DFT results

HISS predicts that the Rb2N3I (100) surface [P4/mbm] (12.4 Å film) has an E_vac − E_CBM of 1.1 eV.
HSE06 gives the InGa4P4Sb (100) surface [Imm2] (4.0 Å film) an E_vac − E_CBM of 3.6 eV.
mBEEF predicts that a 2D sheet of Te2As2S [P-1] (1 layer) has an E_vac − E_CBM of 5.0 eV.
HSE06 predicts that the HgZnS2 (010) surface [Pna21] (11.9 Å film) has an E_vac − E_CBM of 4.2 eV.
HSE06 gives the (001) surface of Rb2CaBr4 [C2/m] (8.1 Å film) an E_vac − E_CBM of 1.3 eV.
HISS predicts that the Ca3TaN3 (001) surface [Cmcm] (10.2 Å film) has an E_vac − E_CBM of 2.2 eV.
r2SCAN predicts that the LaCu2F6 (010) surface [C2/m] (6.1 Å film) has an E_vac − E_CBM of 4.9 eV.
HSE12 gives the KCrS2 (10-10) surface [P-3m1] (9.3 Å film) an E_vac − E_CBM of 3.0 eV.
optB88-vdW gives the (010) surface of LiC2HO2 [P-1] (4.7 Å film) an E_vac − E_CBM of 3.5 eV.
r2SCAN predicts that the (010) surface of CsHgBrI2 [P21/m] (13.4 Å film) has an E_vac − E_CBM of 3.7 eV.
r2SCAN gives the rutile HfO2 (001) surface (9.6 Å film) an E_vac − E_CBM of 1.7 eV. Experiment gives HfO2 (phase not stated) an electron affinity of 2.7 eV.
r2SCAN gives the (11-20) surface of BaNbRhO6 [P312] (10.5 Å film) an E_vac − E_CBM of 5.6 eV.
TASK gives the Ca3SeC3 (11-20) surface [P-6m2] (4.0 Å film) an E_vac − E_CBM of 0.6 eV.
r2SCAN predicts that the CaSn2Te3 (11-20) surface [P-3m1] (6.7 Å film) has an E_vac − E_CBM of 4.0 eV.
HSEsol gives the Ca3PbH2 (110) surface [Cmcm] (20.8 Å film) an E_vac − E_CBM of 2.7 eV.
vdW-DF2 gives the CdZn2Te3 (010) surface [Imm2] (6.6 Å film) an E_vac − E_CBM of 4.2 eV.